Calculations on C31H19N3 (Cc) (under 3 GPa pressure) with rVV10 yield a longest H bond length in the first coordination shell of 1.091 Å and a volume strain εV of -13.15 %.
Calculations on C6H6Se4 (P21) (at 0.5 GPa) with HSE06+D3 yield a longest H bond length in the first coordination shell of 1.097 Å and a volume strain εV of -5.242 %.